Computed values

monoclinic C<sub>3</sub>Mo<sub>2</sub>Ta<sub>2</sub> (C2/m, monoclinic) was studied in r2SCAN, where its bulk modulus K equals 248 GPa. Within r2SCAN, Sr3Sc4O9 (R3) is found to have a bulk modulus K of 133 GPa. monoclinic Bi<sub>2</sub>O<sub>2</sub>S<sub>3</sub>Sr<sub>2</sub> (C2/m, monoclinic) was studied in r2SCAN, where its bulk modulus K equals 49 GPa. Within r2SCAN, orthorhombic InO<sub>3</sub>Y (Ibca, orthorhombic) is found to have a bulk modulus K of 155 GPa. monoclinic Al<sub>2</sub>P<sub>4</sub>Sr<sub>3</sub> (C2/c, monoclinic) was studied in r2SCAN, where its bulk modulus K equals 56 GPa. monoclinic GeO<sub>8</sub>S<sub>2</sub> (C2/c, monoclinic) was studied in r2SCAN+rVV10, where its bulk modulus K equals 20 GPa. orthorhombic CaInRh (Pnma, orthorhombic) was studied in r2SCAN, where its bulk modulus K equals 78 GPa. Within r2SCAN, La2O2(O2) (C2/m) is found to have a bulk modulus K of 128 GPa.